{"formula": "an As dangling bond (backed by one As, one Ga and one In) with O in place of the As near the interface of Al2O3 on As-terminated In0.5Ga0.5As(001)", "case": "0.9 Å into the In0.5Ga0.5As from interface 1, the upper As-terminated (001) face of In0.5Ga0.5As against Al2O3", "xc": "HISS", "remark": "one site in one model; a metastable level in HSE06; includes a wider rearrangement of the stack; the same calculation in HSE06 missed its lab check", "transition level above valence band of In0.5Ga0.5As (-1/-2) [eV]": 0.08}